Task: estimate the PBE0@PBE result for MgGa2GeN4 (space group I-4) (-1.5% biaxial strain in the (110) plane).
Answer: computed smallest direct gap 3.982 eV

Task: estimate the HSE06@PBE result for SnSiO4 (space group R-3m) (at 4 GPa).
Answer: computed smallest direct gap 5.054 eV

Task: estimate the DFT (LDA) result for Ga₂LaO₆Y (space group P4/mmm).
Answer: computed smallest direct gap 3.490 eV

Q: What does DFT (LDA) give for GeN₈Si₃Sn₂ (space group Pm) (+1.2% biaxial strain parallel to (001))?
A: The computed smallest direct gap is 2.176 eV.

Task: estimate the DFT-PBEsol result for ClLi₄P (space group R3̄m) (-1% biaxial strain parallel to (0001)).
Answer: computed smallest direct gap 0.597 eV

Task: estimate the AM05 result for AgO₂Sb (space group C2/m).
Answer: computed smallest direct gap 1.678 eV

Q: What does PBEsol+U give for ZrTi3O8 (space group C222)?
A: The computed smallest direct gap is 2.579 eV.

Q: What does DFT-PBE give for YHO2 (space group Pnma)?
A: The computed smallest direct gap is 4.790 eV.

Task: estimate the HSE06@PBE result for MoSSe (space group Cm).
Answer: computed smallest direct gap 1.665 eV

Task: estimate the WC result for In2GaP2As (space group Imm2).
Answer: computed smallest direct gap 0.456 eV

Task: estimate the HSE06@PBE result for Al₅InN₆ (space group P3m1) (P = 5 GPa).
Answer: computed smallest direct gap 2.688 eV

Q: What does PBE0 give for AlIn₂P₂Sb (space group Imm2) (biaxially strained by -3% in the (001) plane, cell otherwise fixed)?
A: The computed smallest direct gap is 1.960 eV.